Computed values

ωB97X-D3(BJ) gives gaseous Ge(CH2SiMe3)Cl3⁻ (doublet, anion of: trichloro(trimethylsilylmethyl)germane) a Ge–C interatomic distance (central atom to ligand) of 1.961 Å, a shortest center-to-ligand Ge-Cl distance of 2.232 Å, a longest Ge(center)–Cl(ligand) distance of 2.388 Å, a smallest C–Ge–Cl valence angle of 95 °, a maximum C–Ge–Cl valence angle of 103 ° and a smallest angle between two Ge–Cl bonds at the same Ge atom of 101 °.

ωB97X-D3(BJ) predicts that gaseous GeMeBr2⁺ (singlet, cation of: dibromo(methyl)germanium) has a Ge–C distance of 1.909 Å, a Ge–Br interatomic distance (central atom to ligand) of 2.197 Å, a Br–Ge–Br valence angle of 116 ° and a Br–Ge–C angle of 122 °.